Computed values

According to r2SCAN meta-GGA, a TiW5(151) slab [Cmmm] has a surface energy γ of 3.52 J/m².
According to r2SCAN meta-GGA, an Ag2CdGeSe4(310) slab [Pna21] (remark: perhaps lowered by a distortion) has a surface energy γ of 0.27 J/m².
At the r2SCAN meta-GGA level, an Al4Sr3Zn(0001) slab [P63mc] shows a surface energy γ of 0.63 J/m².
At the r2SCAN meta-GGA level, an O5RaTi2(100) slab [Pnma] shows a surface energy γ of 0.79 J/m².
At the r2SCAN meta-GGA level, an ordered Mg0.25Zn0.75Te(331) slab [P-43m] shows a surface energy γ of 0.43 J/m².
At the r2SCAN meta-GGA level, a C2Cs2Pt(11-20) slab [P-3m1] shows a surface energy γ of 0.33 J/m².
At the r2SCAN meta-GGA level, a Rh2Sc7Se2(001) slab [Imm2] shows a surface energy γ of 1.10 J/m².
According to r2SCAN+rVV10, the (100) surface of Al2SbAs [P-4m2] has a surface energy γ of 0.82 J/m².
According to r2SCAN+rVV10, the (110) surface of BiO2 [C2/c] has a surface energy γ of 0.85 J/m².
At the GGA-PBEsol level, a KSe4Ta2(110) slab [Pm] shows a surface energy γ of 0.27 J/m².
According to r2SCAN meta-GGA, the (20-21) surface of hcp Co [P63/mmc] has a surface energy γ of 2.53 J/m². In experiments on Co (β (HCP), P63/mmc), the mean surface energy is 2.1 J/m².
At the r2SCAN meta-GGA level, the (100) surface of MnGa2O4 [Fd-3m] (remark: may be polar) shows a surface energy γ of 1.67 J/m².
According to r2SCAN+U, an AlBiMnO5(110) slab [Pbam] has a surface energy γ of 1.22 J/m².
At the r2SCAN meta-GGA level, an InTe4Zr2(001) slab [C2/m] shows a surface energy γ of 0.07 J/m².
At the r2SCAN meta-GGA level, a Mn3Rh13(100) slab [Amm2] shows a surface energy γ of 2.49 J/m².
At the r2SCAN+rVV10 level, a CaSb2Sn2(001) slab [Cmcm] shows a surface energy γ of 0.48 J/m².